Calculated properties

formula  case  method  remark  result
non-crystalline SiO2 carrying 4.1 fluorine atoms per nm² of surface  C atom (bonded to H and 2 N) of intact adsorbed imidazole, coverage 0.69 per nm²  r2SCAN ΔSCF on r2SCAN+rVV10 geometries  not checked against measurements; one small patch, and a learned potential made the glass; the surface is metastable, as it has a lower form  core-level C 1s binding-energy shift (relative to C bonded to H and 2 N in gaseous imidazole) 1.43 eV; initial-state part of the C 1s shift (relative to C bonded to H and 2 N in gaseous imidazole) 2.49 eV; final-state (screening) part of the C 1s shift (relative to C bonded to H and 2 N in gaseous imidazole) -1.06 eV
Ru(0001) (clean surface)  C atom (bonded to 3 H and C; one of 3 alike) of intact adsorbed tBuCOOH, coverage 0.99 per nm²  r2SCAN ΔSCF on r2SCAN+rVV10 geometries  not checked against measurements; the hole is probably overscreened in this small cell; a charge-transfer final state, so the main line may lie higher  core-level C 1s binding-energy shift (relative to C bonded to 3 H and C in gaseous tBuCOOH, after adding the adsorbate-free surface's work function) 0.02 eV; final-state (screening) part of the C 1s shift (relative to C bonded to 3 H and C in gaseous tBuCOOH, after adding the adsorbate-free surface's work function) -0.90 eV